| Crystal | Symmetry | Case | Functional | Remark | ΔE_sub [eV] |
|---|---|---|---|---|---|
| D019 WIr3 | - | point defect Ti_Ir, 1/18 substitution | PET-OMat-S (machine-learned potential) | - | -0.56 |
| Ru2Al3 | I4/mmm, tetragonal | point defect Li_Al (next to 6 Al and 8 Ru), 1/15 substitution | DFT-HSE06 | - | 2.59 |
| digallium triselenide (Ga2Se3) | I41md, tetragonal | point defect Sb_Se (3-fold site), 1/24 substitution | DFT-r2SCAN | - | 2.07 |
| L10 NiFe | - | point defect Ge_Fe, 1/16 substitution | DFT-PBEsol | - | -0.68 |
| nickel(II) tungstate (NiWO4) | P2/c, monoclinic | point defect Se_O (next to 1 Ni and 2 W), 1/16 substitution | WC | not the ground state; doubtful: it includes the strain energy of another functional's geometry | 5.11 |
| AlB2-type titanium diboride | - | point defect Zn_Ti, 1/8 substitution | DFT-r2SCAN | - | 5.21 |
| Ti5Al11 | P4mm, tetragonal | point defect Pb_Al (site 7 of 7), 1/22 substitution | DFT-HSE06 | - | 1.67 |
| Fe4CoGe2 | R-3m, rhombohedral | point defect Al_Fe (next to 3 Co, 7 Fe and 4 Ge), 1/16 substitution | DFT-r2SCAN | - | 0.03 |
| Ba4PBiO | I4mm, tetragonal | point defect Sb_Bi, 1/5 substitution | DFT-PBEsol | - | -0.23 |
| LaRu2In2B | P4/mmm, tetragonal | point defect P_B, 1/4 substitution | PET-OMat-S (machine-learned potential) | - | -0.86 |
| Mg3Ga2Si3N8 | P-4, tetragonal | point defect Ni_Ga (site 1 of 2), 1/4 substitution | DFT-r2SCAN | - | 2.90 |
| ScAg5 | P4/mmm | Zn substituting for Ag (next to 9 Ag and 1 Sc), 1 in 20 | DFT-r2SCAN | - | -0.08 |